DFT results

Mn at the Σ9 symmetric tilt boundary with GB plane (114) and tilt axis [11̄0] in bcc Mo, 1 solute atom per 0.84 nm² by r2SCAN meta-GGA (remark: not checked against measurements) -> segregation energy to the free surface, referenced to a substitutional solute in bulk Mo, without solute migration to another surface site after cleavage (negative favours segregation) -1.09 eV